Calculated properties

formula, symmetry, measured, method, result
B15Pr3Si2, "Pmma, No. 51", -, GGA-PBEsol, D_calc 4.73 g/cm³; energy above the lowest-energy combination of other phases 23 meV per atom; DOS at EF 0.14 per eV per atom
Sr2CoGeO6, I4/mmm, -, r2SCAN+U, D_calc 5.86 g/cm³; energy above the lowest-energy combination of other phases 115 meV per atom; DOS at EF 0.25 per eV per atom
NO3Sr2Ta, "Imm2, No. 44", -, r²SCAN, D_calc 6.70 g/cm³; atomization energy per atom 6.30 eV atom⁻¹
phosphoric anhydride (P2O5), "C2/c, No. 15", "P2O5 (M (rhombohedral), R3c): density 2.331 g/cm³ (195 K, gas volumetry); P4O10 (amorphous): cohesive energy 1626.8 kcal/mol, or 5.0389 eV per atom (atomization enthalpy at 298 K, thermochemical enthalpies)", r²SCAN, D_calc 3.56 g/cm³; energy above the lowest-energy combination of other phases 62 meV per atom; atomization energy per atom 5.05 eV atom⁻¹